Simulation summary

Task: estimate the ωB97M-V without VV10//ωB97X-D3(BJ) result for gaseous SnClI3 (name: chlorotriiodotin).
Answer: dipole moment 1.10 D

Task: estimate the PBE0-D3(BJ) result for gaseous Ge(nPr)Cl3.
Answer: dipole moment 3.21 D, HOMO energy -8.86 eV, calculated HOMO-LUMO gap 7.54 eV, zero-point energy 258.8 kJ/mol, standard entropy at 298 K 429 J/(mol K) and harmonic wavenumber of the strongest infrared band 431 cm-1

Q: What does ωB97M-V without VV10//ωB97X-D3(BJ) give for gaseous SiCl2(NiPr2) (name: dichloro(diisopropylamido)silicon)?
A: The dipole moment is 3.29 D.

Task: estimate the rev-vdW-DF2 result for gaseous CdCl2 (from the crystal with space group R-3m, 1 formula unit per primitive cell).
Answer: dipole moment 0.00 D and lowest harmonic wavenumber 84 cm-1

Task: estimate the rev-vdW-DF2 result for gaseous Hf2(NMe2)8 (from the crystal with space group C2/c, 2 formula units per primitive cell).
Answer: dipole moment 0.17 D, lowest harmonic wavenumber 31 cm-1, mean Hf-N bond length 2.158 Å and mean bridged Hf-Hf distance 3.491 Å

Task: estimate the ωB97M-V without VV10//ωB97X-D3(BJ) result for gaseous Mo(NCMe) (name: (acetonitrile)molybdenum).
Answer: dipole moment 3.10 D

Task: estimate the scalar-relativistic r²SCAN result for a pair of neutral N and Pt atoms in vacuum (lowest-energy state found, μ > 0 for Pt(δ+) polarity).
Answer: dipole moment (0.2 Å apart) -0.09 D, dipole moment (0.25 Å apart) -0.46 D, dipole moment (0.3 Å apart) -0.55 D, dipole moment (0.35 Å apart) 0.24 D, dipole moment (0.4 Å apart) 0.19 D and dipole moment (0.45 Å apart) -0.64 D

Task: estimate the scalar-relativistic r²SCAN result for an isolated pair of neutral Br and La atoms (lowest electronic state found, positive if the La end is positive).
Answer: dipole moment (0.3 Å apart) -4.04 D, dipole moment (0.35 Å apart) -1.49 D, dipole moment (0.4 Å apart) -2.24 D, dipole moment (0.45 Å apart) 0.26 D, dipole moment (0.5 Å apart) 0.07 D and dipole moment (0.6 Å apart) 0.25 D